DFT results

formula & symmetry & system & theory & result \\
\hline
NaGeAsS4 & Cmcm & - & r²SCAN+rVV10 & volume per atom 23.8 Å³ per atom \\
orthorhombic Gd$_2$S$_5$U & Pnma & (110) face, S-terminated, with 2 S beneath & r2SCAN & magnetic moment within the atomic spheres of the uppermost Gd atoms 6.96 μB; magnetic moment within the atomic spheres of the uppermost U atoms 1.90 μB \\